## bare RuAl(110), surface Ru atom (bonded to 6 Al and 4 Ru, and to Si of the adsorbate; 0.1 Å above the adsorbate-free surface's top heavy atom; one of 2 alike) beside intact adsorbed SiF2, coverage 1.00 per nm²
PBEsol ΔSCF on r²SCAN+rVV10 geometries results
remark: its lab check passed, but had no case like this
ΔBE(Ru 3d5/2) vs. the substrate peak: 0.04 eV